Relaxed structures from a DFT study of the reaction O-WF5* + glycol → O-WF4(OCH2CH2OH)* + HF (co-reactant's ligand exchange; following O-H* + WF6 → O-WF5* + HF; the grafted W is bonded to one O of the surface) on α-cristobalite SiO2(101) with 4.9 single silanols per nm²

They can include metastable forms, forms that only their symmetry keeps from distorting, and reference structures, such as a clean host or a free molecule. Many lattices were held, and may come from another functional. Learned potentials proposed many of the starting structures, and made any amorphous part.

A slab (2 C, 5 F, 21 H, 66 O, 32 Si and 1 W atoms), relaxed in r2SCAN+rVV10 with the first 40 atoms held:
127
Lattice="12.8567 0 0 -2.0524 12.6918 0 0 0 25" pbc="T T F"
H 7.08 2.814 6
H 3.353 5.987 6
H -0.375 9.16 6
H 8.755 12.333 6
H 1.73 0.184 6.474
H 10.859 3.357 6.474
H 7.132 6.53 6.474
H 3.405 9.703 6.474
O 5.86 1.102 7.332
O 2.133 4.275 7.332
O 11.262 7.448 7.332
O 7.535 10.621 7.332
Si 6.589 2.542 7.355
Si 2.862 5.715 7.355
Si -0.866 8.888 7.355
Si 8.264 12.061 7.355
Si 2.254 0.294 7.843
O 9.266 0.518 7.774
Si 11.383 3.467 7.843
O 5.539 3.691 7.774
Si 7.656 6.64 7.843
O 1.812 6.864 7.774
Si 3.929 9.813 7.843
O 10.942 10.037 7.774
O 0 2.816 7.898
O 9.129 5.989 7.898
O 5.402 9.162 7.898
O 1.675 12.335 7.898
Si 5.232 0.017 8.345
O 2.383 1.84 8.29
Si 1.505 3.19 8.345
O 11.512 5.013 8.29
Si 10.634 6.363 8.345
O 7.785 8.186 8.29
Si 6.907 9.536 8.345
O 4.058 11.358 8.29
O 7.806 2.577 8.414
O 4.078 5.75 8.414
O 0.351 8.923 8.414
O 9.48 12.096 8.414
Si 9.11 1.722 8.847
Si 1.64 8.066 8.845
Si 10.779 11.239 8.843
O 10.409 2.679 8.865
Si 5.376 4.892 8.857
O 6.681 5.847 8.868
O 2.957 9.006 8.872
O -0.771 12.191 8.864
O 5.289 0.616 9.848
O 1.576 3.852 9.811
O 10.657 6.991 9.829
O 6.926 10.125 9.856
O 8.952 1.135 10.342
O 1.329 7.503 10.325
O 10.558 10.656 10.323
O 5.189 4.325 10.362
O 0.216 2.073 11.147
Si 4.703 0.28 11.316
Si 0.949 3.51 11.252
O 9.277 5.325 11.313
Si 10.07 6.74 11.308
O 1.971 11.506 11.271
O 5.63 8.404 11.363
Si 6.392 9.835 11.351
O -0.119 4.651 11.639
O 3.633 1.423 11.708
O 3.428 6.933 11.732
O 9.075 7.939 11.703
Si 9.525 1.338 11.844
Si 1.944 7.57 11.811
O -0.208 10.145 11.843
Si -1.669 10.827 11.803
O 5.344 11.003 11.768
Si 5.697 4.442 11.896
O 10.998 0.712 12.026
O 7.192 3.857 12.055
O 9.609 2.897 12.247
O -1.5 12.385 12.199
Si 12.551 1.054 12.3
Si 4.88 7.331 12.31
Si 1.286 10.491 12.344
O 5.89 0.332 12.427
O 2.127 3.503 12.359
Si 8.723 4.242 12.38
O 5.756 5.984 12.399
O 11.285 6.726 12.374
O 2.119 9.091 12.36
O 7.578 9.893 12.44
O 8.508 0.542 12.813
Si 3.408 2.613 12.786
O 4.709 3.574 12.835
Si -0.314 5.797 12.766
O 1.015 6.725 12.828
Si 8.936 9.091 12.848
O 10.194 10.099 12.829
Si 5.199 12.24 12.789
O -0.111 1.762 13.755
O 4.657 7.962 13.808
O 1.248 11.205 13.788
O 8.802 4.838 13.899
H 3.874 8.533 13.91
H 0.771 1.679 14.149
O 3.013 1.997 14.237
H 9.692 5.011 14.24
O -0.689 5.109 14.19
H -0.389 4.202 14.326
O 8.89 8.507 14.336
O 5.087 11.667 14.324
H 1.855 10.957 14.499
H 3.48 1.217 14.557
H 8.214 7.835 14.583
H 7.326 5.932 15.091
H 5.355 8.645 15.052
O 7.039 6.852 15.181
F 3.447 9.865 15.157
O 5.614 9.245 15.811
F 2.877 11.96 15.882
W 4.605 11.171 16.032
H 7.603 9.118 16.383
C 6.664 7.178 16.523
F 6.8 0.203 16.727
H 5.68 6.752 16.75
C 6.642 8.681 16.658
F 6.361 11.288 16.674
H 7.395 6.792 17.243
F 4.087 10.416 17.646
H 6.395 8.955 17.685

A slab (2 C, 5 F, 21 H, 66 O, 32 Si and 1 W atoms), relaxed in r2SCAN+rVV10 with the first 40 atoms held:
127
Lattice="12.8567 0 0 -2.0524 12.6918 0 0 0 25" pbc="T T F"
H 7.08 2.814 6
H 3.353 5.987 6
H -0.375 9.16 6
H 8.755 12.333 6
H 1.73 0.184 6.474
H 10.859 3.357 6.474
H 7.132 6.53 6.474
H 3.405 9.703 6.474
O 5.86 1.102 7.332
O 2.133 4.275 7.332
O 11.262 7.448 7.332
O 7.535 10.621 7.332
Si 6.589 2.542 7.355
Si 2.862 5.715 7.355
Si -0.866 8.888 7.355
Si 8.264 12.061 7.355
Si 2.254 0.294 7.843
O 9.266 0.518 7.774
Si 11.383 3.467 7.843
O 5.539 3.691 7.774
Si 7.656 6.64 7.843
O 1.812 6.864 7.774
Si 3.929 9.813 7.843
O 10.942 10.037 7.774
O 0 2.816 7.898
O 9.129 5.989 7.898
O 5.402 9.162 7.898
O 1.675 12.335 7.898
Si 5.232 0.017 8.345
O 2.383 1.84 8.29
Si 1.505 3.19 8.345
O 11.512 5.013 8.29
Si 10.634 6.363 8.345
O 7.785 8.186 8.29
Si 6.907 9.536 8.345
O 4.058 11.358 8.29
O 7.806 2.577 8.414
O 4.078 5.75 8.414
O 0.351 8.923 8.414
O 9.48 12.096 8.414
Si 9.11 1.723 8.849
Si 1.642 8.063 8.846
Si 10.783 11.24 8.848
O 10.409 2.679 8.864
Si 5.376 4.893 8.853
O 6.68 5.846 8.868
O 2.954 9.01 8.87
O -0.772 12.196 8.863
O 5.279 0.622 9.843
O 1.561 3.85 9.813
O 10.642 6.991 9.831
O 6.932 10.134 9.85
O 8.941 1.154 10.349
O 1.357 7.467 10.318
O 10.595 10.671 10.341
O 5.172 4.323 10.354
O 0.144 2.132 11.175
Si 4.644 0.342 11.3
Si 0.903 3.558 11.251
O 9.213 5.36 11.315
Si 10.022 6.766 11.302
O 5.505 8.462 11.289
Si 6.317 9.867 11.317
O 1.819 11.617 11.273
O 3.622 1.541 11.65
O -0.141 4.732 11.608
O 9.036 7.987 11.666
O 5.296 11.075 11.674
Si 1.917 7.609 11.823
Si 9.469 1.371 11.866
Si 5.673 4.479 11.885
O 3.392 6.946 11.867
Si -1.719 10.877 11.854
O -0.266 10.203 12.032
O 10.939 0.748 12.081
O 7.149 3.862 12.071
O 2.098 9.157 12.244
O -1.562 12.442 12.232
Si 12.488 1.113 12.334
O 9.563 2.933 12.263
O 5.78 6.037 12.33
Si 4.875 7.376 12.307
O 5.813 0.355 12.43
O 2.068 3.559 12.375
Si 8.674 4.276 12.393
O 11.214 6.754 12.391
Si 1.276 10.547 12.371
O 7.461 9.87 12.453
O 8.423 0.583 12.812
Si 3.371 2.687 12.766
O 4.649 3.678 12.849
Si -0.358 5.85 12.763
O 0.939 6.818 12.838
Si 8.855 9.118 12.824
O 10.078 10.165 12.828
Si 5.129 12.258 12.755
O -0.161 1.835 13.782
O 4.828 8.012 13.814
O 1.499 11.189 13.841
O 8.737 4.894 13.903
H 0.726 1.762 14.163
O 3.005 2.003 14.197
O -0.705 5.126 14.175
H 9.621 5.077 14.249
H -0.441 4.202 14.271
O 8.83 8.494 14.307
O 5.036 11.585 14.251
H 3.416 1.155 14.407
H 5.526 7.686 14.429
H 2.005 10.626 14.455
H 8.113 7.893 14.569
H 3.716 8.828 14.573
F 3.071 9.298 15.112
H 6.938 6.103 15.297
O 6.773 7.053 15.376
F 7.442 11.662 15.381
W 5.684 11.527 15.99
F 7.771 0.695 16.108
O 5.937 9.693 16.143
H 7.868 9.148 16.515
F 3.961 11.523 16.67
C 6.57 7.443 16.753
C 6.864 8.914 16.887
H 5.538 7.223 17.044
H 7.258 6.891 17.401
F 6.346 11.609 17.747
H 6.792 9.209 17.941

A slab (2 C, 5 F, 21 H, 66 O, 32 Si and 1 W atoms), relaxed in r2SCAN+rVV10 with the first 40 atoms held:
127
Lattice="12.8567 0 0 -2.0524 12.6918 0 0 0 25" pbc="T T F"
H 7.08 2.814 6
H 3.353 5.987 6
H -0.375 9.16 6
H 8.755 12.333 6
H 1.73 0.184 6.474
H 10.859 3.357 6.474
H 7.132 6.53 6.474
H 3.405 9.703 6.474
O 5.86 1.102 7.332
O 2.133 4.275 7.332
O 11.262 7.448 7.332
O 7.535 10.621 7.332
Si 6.589 2.542 7.355
Si 2.862 5.715 7.355
Si -0.866 8.888 7.355
Si 8.264 12.061 7.355
Si 2.254 0.294 7.843
O 9.266 0.518 7.774
Si 11.383 3.467 7.843
O 5.539 3.691 7.774
Si 7.656 6.64 7.843
O 1.812 6.864 7.774
Si 3.929 9.813 7.843
O 10.942 10.037 7.774
O 0 2.816 7.898
O 9.129 5.989 7.898
O 5.402 9.162 7.898
O 1.675 12.335 7.898
Si 5.232 0.017 8.345
O 2.383 1.84 8.29
Si 1.505 3.19 8.345
O 11.512 5.013 8.29
Si 10.634 6.363 8.345
O 7.785 8.186 8.29
Si 6.907 9.536 8.345
O 4.058 11.358 8.29
O 7.806 2.577 8.414
O 4.078 5.75 8.414
O 0.351 8.923 8.414
O 9.48 12.096 8.414
Si 9.108 1.722 8.849
Si 1.65 8.067 8.849
O 10.41 2.676 8.866
Si 5.376 4.892 8.851
O 6.68 5.846 8.866
O 2.955 9.021 8.868
Si 10.776 11.235 8.852
O -0.773 12.188 8.867
O 5.265 0.639 9.837
O 1.528 3.827 9.83
O 10.68 7.003 9.824
O 6.924 10.174 9.829
O 5.165 4.305 10.341
O 1.451 7.488 10.343
O 10.548 10.643 10.336
O 8.931 1.152 10.351
O 9.25 5.325 11.24
Si 4.626 0.364 11.29
O 0.196 2.101 11.276
Si 0.921 3.547 11.297
Si 10.047 6.734 11.278
O 5.592 8.453 11.285
Si 6.333 9.886 11.299
O 1.806 11.635 11.257
O 9.029 7.928 11.644
O 3.606 1.549 11.671
O -0.127 4.716 11.677
O 5.287 11.067 11.681
Si -1.742 10.797 11.846
Si 9.48 1.355 11.862
Si 5.716 4.47 11.854
Si 2.005 7.653 11.854
O -0.271 10.139 11.941
O 7.193 3.833 11.988
O 3.475 7.009 11.997
O 10.94 0.708 12.054
O -1.596 12.354 12.247
O 9.585 2.908 12.283
Si 8.711 4.264 12.345
O 5.842 6.02 12.285
O 2.119 9.207 12.291
Si 1.238 10.561 12.331
O 5.813 0.379 12.403
Si 12.487 1.045 12.377
O 2.117 3.597 12.388
O 11.223 6.723 12.387
Si 5.002 7.406 12.379
O 7.525 9.954 12.385
Si 5.118 12.274 12.724
O 8.434 0.563 12.818
Si 3.408 2.712 12.784
O 4.714 3.664 12.838
Si -0.303 5.894 12.778
O 0.986 6.862 12.83
Si 8.816 9.061 12.786
O 10.121 10.013 12.852
O 8.918 4.87 13.837
O 5.179 8.096 13.821
O 1.349 11.285 13.782
O -0.238 1.671 13.865
H 8.667 5.784 14.021
H 0.651 1.764 14.23
O 3.053 2.078 14.238
O 8.541 8.325 14.207
O 4.939 11.632 14.238
O -0.434 5.299 14.287
H 2.996 5.538 14.352
H 3.543 1.302 14.537
H 11.641 4.772 14.491
H 1.57 10.736 14.541
H 4.639 7.721 14.573
H 7.653 8.441 14.567
C 3.367 5.612 15.385
H 4.275 5.011 15.478
F 3.25 9.968 15.498
H 0.638 5.94 15.677
O 3.715 6.974 15.679
H 2.872 7.4 15.909
F 3.154 12.523 15.928
W 4.519 11.257 15.979
H 1.918 4.178 16.082
F 5.799 9.936 16.108
C 2.296 5.169 16.36
O 1.261 6.146 16.393
F 5.701 12.519 16.608
H 2.71 5.117 17.371
F 4.039 10.941 17.741

A slab (2 C, 5 F, 21 H, 66 O, 32 Si and 1 W atoms), relaxed in r2SCAN+rVV10 with the first 40 atoms held:
127
Lattice="12.8567 0 0 -2.0524 12.6918 0 0 0 25" pbc="T T F"
H 7.08 2.814 6
H 3.353 5.987 6
H -0.375 9.16 6
H 8.755 12.333 6
H 1.73 0.184 6.474
H 10.859 3.357 6.474
H 7.132 6.53 6.474
H 3.405 9.703 6.474
O 5.86 1.102 7.332
O 2.133 4.275 7.332
O 11.262 7.448 7.332
O 7.535 10.621 7.332
Si 6.589 2.542 7.355
Si 2.862 5.715 7.355
Si -0.866 8.888 7.355
Si 8.264 12.061 7.355
Si 2.254 0.294 7.843
O 9.266 0.518 7.774
Si 11.383 3.467 7.843
O 5.539 3.691 7.774
Si 7.656 6.64 7.843
O 1.812 6.864 7.774
Si 3.929 9.813 7.843
O 10.942 10.037 7.774
O 0 2.816 7.898
O 9.129 5.989 7.898
O 5.402 9.162 7.898
O 1.675 12.335 7.898
Si 5.232 0.017 8.345
O 2.383 1.84 8.29
Si 1.505 3.19 8.345
O 11.512 5.013 8.29
Si 10.634 6.363 8.345
O 7.785 8.186 8.29
Si 6.907 9.536 8.345
O 4.058 11.358 8.29
O 7.806 2.577 8.414
O 4.078 5.75 8.414
O 0.351 8.923 8.414
O 9.48 12.096 8.414
Si 9.109 1.723 8.85
O 10.41 2.677 8.865
Si 5.376 4.891 8.854
O 6.68 5.846 8.866
Si 1.651 8.067 8.855
O 2.956 9.019 8.866
Si 10.776 11.236 8.852
O -0.773 12.188 8.868
O 5.265 0.64 9.833
O 1.53 3.832 9.826
O 10.681 7.006 9.821
O 6.913 10.162 9.835
O 5.173 4.304 10.346
O 10.527 10.66 10.34
O 8.942 1.164 10.359
O 1.449 7.508 10.356
O 0.153 2.097 11.227
O 9.198 5.324 11.185
Si 9.995 6.733 11.248
O 1.78 11.644 11.245
Si 4.597 0.373 11.275
Si 0.892 3.538 11.274
O 5.501 8.494 11.299
Si 6.288 9.905 11.299
O 3.579 1.578 11.611
O -0.166 4.705 11.643
O 8.976 7.934 11.587
O 5.279 11.121 11.66
Si 9.447 1.39 11.882
Si 5.663 4.497 11.879
Si 1.937 7.696 11.891
Si 11.064 10.814 11.86
O -0.324 10.166 11.979
O 10.908 0.765 12.136
O 7.145 3.886 12.083
O 3.405 7.064 12.09
O 9.552 2.952 12.281
Si 8.675 4.307 12.34
O 5.78 6.058 12.267
O 2.034 9.245 12.333
O -1.657 12.368 12.282
O 5.771 0.407 12.398
Si 12.469 1.083 12.38
O 2.055 3.581 12.396
O 11.147 6.712 12.386
Si 4.942 7.435 12.405
O 7.469 9.935 12.402
Si 1.185 10.624 12.367
Si -0.374 5.874 12.742
Si 5.078 12.306 12.729
O 8.383 0.614 12.824
Si 3.363 2.698 12.764
O 4.641 3.687 12.837
O 0.886 6.877 12.816
Si 8.767 9.037 12.759
O 10.051 10.021 12.847
O -0.144 1.78 13.832
O 8.852 5.053 13.784
O 1.29 11.418 13.763
O 5.067 8.058 13.889
H 0.767 1.741 14.165
O 3.001 1.983 14.177
H 9.716 4.956 14.205
O -0.671 5.223 14.216
H 8.603 7.326 14.185
O 8.462 8.282 14.165
O 4.899 11.642 14.22
H 5.937 8.203 14.28
H -0.775 8.522 14.306
H 3.413 1.13 14.377
H -0.341 4.329 14.372
H 1.046 10.944 14.608
C -1.038 8.472 15.373
F 3.275 9.894 15.441
H 10.764 8.176 15.458
H -1.409 10.59 15.469
H -0.18 6.73 15.617
F 3.103 12.468 15.94
C -0.843 9.826 16.006
F 5.811 9.943 16.044
O 0.539 10.202 15.955
W 4.466 11.211 15.955
O -0.174 7.583 16.071
H 1.046 9.407 16.179
F 5.634 12.476 16.625
H -1.172 9.806 17.052
F 4.004 10.831 17.708

A slab (2 C, 5 F, 21 H, 66 O, 32 Si and 1 W atoms), relaxed in r2SCAN+rVV10 with the first 40 atoms held:
127
Lattice="12.8567 0 0 -2.0524 12.6918 0 0 0 25" pbc="T T F"
H 7.08 2.814 6
H 3.353 5.987 6
H -0.375 9.16 6
H 8.755 12.333 6
H 1.73 0.184 6.474
H 10.859 3.357 6.474
H 7.132 6.53 6.474
H 3.405 9.703 6.474
O 5.86 1.102 7.332
O 2.133 4.275 7.332
O 11.262 7.448 7.332
O 7.535 10.621 7.332
Si 6.589 2.542 7.355
Si 2.862 5.715 7.355
Si -0.866 8.888 7.355
Si 8.264 12.061 7.355
Si 2.254 0.294 7.843
O 9.266 0.518 7.774
Si 11.383 3.467 7.843
O 5.539 3.691 7.774
Si 7.656 6.64 7.843
O 1.812 6.864 7.774
Si 3.929 9.813 7.843
O 10.942 10.037 7.774
O 0 2.816 7.898
O 9.129 5.989 7.898
O 5.402 9.162 7.898
O 1.675 12.335 7.898
Si 5.232 0.017 8.345
O 2.383 1.84 8.29
Si 1.505 3.19 8.345
O 11.512 5.013 8.29
Si 10.634 6.363 8.345
O 7.785 8.186 8.29
Si 6.907 9.536 8.345
O 4.058 11.358 8.29
O 7.806 2.577 8.414
O 4.078 5.75 8.414
O 0.351 8.923 8.414
O 9.48 12.096 8.414
Si 9.109 1.722 8.849
Si 1.652 8.067 8.85
O 10.409 2.678 8.866
Si 5.375 4.89 8.854
O 6.68 5.845 8.866
O 2.955 9.023 8.867
Si 10.776 11.236 8.851
O -0.773 12.187 8.867
O 5.274 0.644 9.834
O 1.522 3.834 9.823
O 10.679 6.991 9.83
O 6.92 10.18 9.825
O 5.155 4.306 10.344
O 10.539 10.645 10.335
O 8.936 1.156 10.353
O 1.471 7.498 10.351
O 0.131 2.13 11.249
O 1.776 11.667 11.241
Si 4.614 0.388 11.281
Si 0.893 3.559 11.281
O 9.201 5.349 11.251
Si 10.028 6.742 11.281
O 5.576 8.469 11.282
Si 6.322 9.901 11.294
O 3.611 1.589 11.645
O 9.03 7.96 11.627
O -0.13 4.756 11.652
O 5.277 11.084 11.672
Si 11.097 10.82 11.846
Si 9.462 1.372 11.871
Si 5.682 4.475 11.867
Si 1.992 7.687 11.871
O 7.158 3.835 12.015
O -0.289 10.164 11.954
O 10.917 0.727 12.099
O 3.462 7.056 12.076
O -1.613 12.382 12.226
O 9.559 2.929 12.28
O 5.825 6.03 12.277
O 2.101 9.246 12.296
Si 1.219 10.6 12.326
O 5.787 0.379 12.407
Si 12.471 1.073 12.372
O 2.071 3.571 12.378
Si 8.676 4.279 12.354
O 11.189 6.717 12.409
Si 5.009 7.425 12.39
O 7.511 9.971 12.38
Si 5.1 12.286 12.721
O 8.405 0.586 12.819
Si 3.375 2.72 12.793
Si -0.315 5.91 12.776
O 0.951 6.911 12.835
Si 8.805 9.081 12.777
O 4.668 3.694 12.855
O 10.103 10.042 12.858
O 8.887 4.883 13.848
O 5.261 8.113 13.829
O 1.332 11.343 13.77
O -0.203 1.703 13.853
H 8.669 5.808 14.019
H 0.703 1.802 14.179
O 3.047 1.985 14.207
O 8.516 8.337 14.194
O 4.933 11.633 14.232
H 3.418 1.103 14.341
O -0.426 5.275 14.274
H 11.64 4.756 14.46
H 7.599 8.41 14.493
H 1.589 10.804 14.527
H 4.716 7.763 14.587
O 2.312 4.859 14.913
H 1.345 4.814 14.953
H 2.929 6.784 15.002
H 4.835 5.316 15.443
F 3.189 10.036 15.483
O 3.657 7.026 15.605
F 3.188 12.584 15.932
W 4.503 11.27 15.973
C 4.091 5.758 16.12
F 5.73 9.899 16.113
C 2.888 4.847 16.215
H 3.193 3.833 16.501
F 5.736 12.486 16.601
H 2.18 5.236 16.958
H 4.547 5.931 17.097
F 4.012 10.977 17.737

A slab (2 C, 5 F, 21 H, 66 O, 32 Si and 1 W atoms), relaxed in r2SCAN+rVV10 with the first 40 atoms held:
127
Lattice="12.8567 0 0 -2.0524 12.6918 0 0 0 25" pbc="T T F"
H 7.08 2.814 6
H 3.353 5.987 6
H -0.375 9.16 6
H 8.755 12.333 6
H 1.73 0.184 6.474
H 10.859 3.357 6.474
H 7.132 6.53 6.474
H 3.405 9.703 6.474
O 5.86 1.102 7.332
O 2.133 4.275 7.332
O 11.262 7.448 7.332
O 7.535 10.621 7.332
Si 6.589 2.542 7.355
Si 2.862 5.715 7.355
Si -0.866 8.888 7.355
Si 8.264 12.061 7.355
Si 2.254 0.294 7.843
O 9.266 0.518 7.774
Si 11.383 3.467 7.843
O 5.539 3.691 7.774
Si 7.656 6.64 7.843
O 1.812 6.864 7.774
Si 3.929 9.813 7.843
O 10.942 10.037 7.774
O 0 2.816 7.898
O 9.129 5.989 7.898
O 5.402 9.162 7.898
O 1.675 12.335 7.898
Si 5.232 0.017 8.345
O 2.383 1.84 8.29
Si 1.505 3.19 8.345
O 11.512 5.013 8.29
Si 10.634 6.363 8.345
O 7.785 8.186 8.29
Si 6.907 9.536 8.345
O 4.058 11.358 8.29
O 7.806 2.577 8.414
O 4.078 5.75 8.414
O 0.351 8.923 8.414
O 9.48 12.096 8.414
Si 9.106 1.72 8.843
Si 1.646 8.065 8.848
Si 10.778 11.237 8.849
O 10.41 2.672 8.868
Si 5.38 4.893 8.85
O 6.68 5.852 8.866
O 2.955 9.016 8.871
O -0.772 12.192 8.868
O 5.268 0.651 9.833
O 1.547 3.824 9.831
O 10.663 7.021 9.817
O 6.928 10.162 9.836
O 8.906 1.117 10.328
O 5.215 4.297 10.342
O 1.417 7.479 10.337
O 10.563 10.655 10.337
Si 4.678 0.356 11.301
O 0.228 2.123 11.306
Si 0.968 3.56 11.314
O 9.366 5.306 11.291
Si 10.096 6.75 11.302
O 5.637 8.452 11.347
Si 6.388 9.877 11.328
O 1.9 11.607 11.274
O 3.638 1.511 11.725
O -0.066 4.73 11.703
O 9.052 7.912 11.706
O 5.337 11.049 11.732
Si 9.53 1.313 11.807
Si 5.792 4.47 11.847
Si 2.027 7.617 11.826
Si -1.687 10.806 11.83
O 10.984 0.629 11.92
O 3.5 6.965 11.881
O -0.213 10.152 11.886
O 7.273 3.848 11.997
O 9.673 2.865 12.199
Si 12.499 1.028 12.337
O 5.879 6.018 12.282
O 2.155 9.164 12.282
Si 1.293 10.531 12.324
O -1.544 12.359 12.26
O 5.893 0.409 12.38
O 2.187 3.598 12.381
Si 8.804 4.223 12.358
O 11.322 6.799 12.352
Si 4.995 7.371 12.366
O 7.593 9.95 12.393
Si 5.179 12.289 12.732
O 8.517 0.548 12.822
Si 3.477 2.719 12.789
O 4.794 3.652 12.824
Si -0.281 5.896 12.815
Si 8.893 9.078 12.827
O 1.074 6.81 12.865
O 10.195 10.032 12.853
O -0.254 1.715 13.804
O 1.377 11.223 13.788
O 8.893 4.794 13.869
O 5.015 8 13.855
H 9.772 4.951 14.24
O 3.171 2.175 14.293
O -0.653 5.316 14.268
O 8.726 8.497 14.323
O 4.957 11.715 14.273
H 2.347 6.366 14.496
H 4.342 7.599 14.451
H 7.913 8.028 14.533
H 1.65 10.682 14.536
H 12.473 1.176 14.587
H 3.714 1.466 14.66
H 0.041 4.811 14.75
H 1.879 3.355 15.06
O 3.023 6.62 15.145
H 4.04 4.797 15.178
O 1.442 4.129 15.457
F 5.185 0.28 15.652
C 3.459 5.45 15.844
F 3.183 10.361 15.772
W 4.456 11.699 16.029
F 7.711 0.342 16.444
C 2.305 4.684 16.451
F 5.673 10.405 16.497
H 4.12 5.802 16.641
H 2.695 3.89 17.1
H 1.689 5.356 17.053
F 3.878 11.806 17.791

A slab (5 F, 15 H, 64 O, 32 Si and 1 W atoms), relaxed in r2SCAN+rVV10 with the first 40 atoms held:
117
Lattice="12.8567 0 0 -2.0524 12.6918 0 0 0 25" pbc="T T F"
H 7.08 2.814 6
H 3.353 5.987 6
H -0.375 9.16 6
H 8.755 12.333 6
H 1.73 0.184 6.474
H 10.859 3.357 6.474
H 7.132 6.53 6.474
H 3.405 9.703 6.474
O 5.86 1.102 7.332
O 2.133 4.275 7.332
O 11.262 7.448 7.332
O 7.535 10.621 7.332
Si 6.589 2.542 7.355
Si 2.862 5.715 7.355
Si -0.866 8.888 7.355
Si 8.264 12.061 7.355
Si 2.254 0.294 7.843
O 9.266 0.518 7.774
Si 11.383 3.467 7.843
O 5.539 3.691 7.774
Si 7.656 6.64 7.843
O 1.812 6.864 7.774
Si 3.929 9.813 7.843
O 10.942 10.037 7.774
O 0 2.816 7.898
O 9.129 5.989 7.898
O 5.402 9.162 7.898
O 1.675 12.335 7.898
Si 5.232 0.017 8.345
O 2.383 1.84 8.29
Si 1.505 3.19 8.345
O 11.512 5.013 8.29
Si 10.634 6.363 8.345
O 7.785 8.186 8.29
Si 6.907 9.536 8.345
O 4.058 11.358 8.29
O 7.806 2.577 8.414
O 4.078 5.75 8.414
O 0.351 8.923 8.414
O 9.48 12.096 8.414
Si 9.11 1.722 8.846
Si 10.778 11.238 8.847
O 10.41 2.678 8.866
Si 5.377 4.891 8.854
O 6.679 5.848 8.866
Si 1.648 8.065 8.851
O 2.954 9.02 8.869
O -0.771 12.189 8.867
O 5.267 0.635 9.839
O 1.557 3.842 9.818
O 10.648 7.01 9.824
O 6.911 10.157 9.839
O 8.954 1.128 10.341
O 5.181 4.297 10.343
O 1.427 7.494 10.345
O 10.548 10.658 10.333
O 0.186 2.11 11.207
Si 4.639 0.371 11.298
Si 0.919 3.552 11.266
O 9.234 5.347 11.264
Si 10.022 6.76 11.291
O 5.527 8.48 11.318
Si 6.324 9.886 11.316
O 1.847 11.626 11.293
O -0.133 4.718 11.625
O 3.61 1.553 11.667
O 9.02 7.963 11.673
O 5.298 11.088 11.705
Si 9.507 1.369 11.844
Si -1.733 10.828 11.835
Si 5.715 4.475 11.864
Si 1.955 7.629 11.868
O -0.27 10.151 11.93
O 7.187 3.839 12.034
O 3.432 6.997 12.001
O 10.966 0.728 12.078
O 9.612 2.931 12.207
O -1.558 12.387 12.228
Si 12.52 1.074 12.345
O 5.833 6.037 12.256
O 2.089 9.18 12.328
Si 1.237 10.555 12.344
O 5.831 0.414 12.404
O 2.088 3.581 12.384
Si 8.71 4.269 12.359
O 11.217 6.75 12.379
Si 4.956 7.383 12.375
O 7.505 9.938 12.409
Si 5.141 12.317 12.725
O 8.458 0.6 12.814
Si 3.396 2.718 12.779
O 4.691 3.682 12.836
Si -0.352 5.855 12.762
O 0.943 6.827 12.838
Si 8.835 9.101 12.821
O 10.118 10.084 12.848
O -0.126 1.754 13.81
O 1.341 11.288 13.791
O 8.797 4.87 13.856
O 5.139 7.937 13.888
H 0.772 1.709 14.171
O 3.026 2.063 14.222
H 9.667 5.084 14.216
O -0.697 5.159 14.188
H -0.393 4.256 14.332
H 4.432 8.441 14.304
O 8.69 8.49 14.305
O 4.971 11.71 14.258
H 7.852 8.083 14.547
H 3.566 1.337 14.555
H 1.281 10.746 14.582
F 3.44 9.844 15.333
F 3.043 12.39 15.901
W 4.514 11.254 15.967
F 5.894 10.046 16.127
F 5.549 12.577 16.708
F 3.939 10.789 17.665
